First-principles data

| crystal | space group | theory | remark | formation energy [eV/atom] | experiment |
|---|---|---|---|---|---|
| BiGaO3 | Pm-3m | PBEsol | - | -1.46 | - |
| Mn2Cr3FeO8 | R-3m | PBE+U | - | -2.21 | - |
| tetragonal Cu2NF | P-4m2 | PBE | - | -0.11 | - |
| tetragonal FeSb2 (iron diantimonide) | I4/mcm | rVV10 | not the ground state; doubtful | 0.26 | FeSb2 (Pnnm): formation enthalpy -15.1 kJ/mol (298 K) |